Simulation summary

crystal	space group	case	theory	result
B2 ScAg	Pm$\bar{3}$m, cubic	(111) surface plane	r2SCAN meta-GGA	surface energy 1.4 J/m2
KBi$_2$CuS$_4$	Cmc2$_1$, orthorhombic	-	r2SCAN meta-GGA	shear modulus 20 GPa; Young's modulus 49 GPa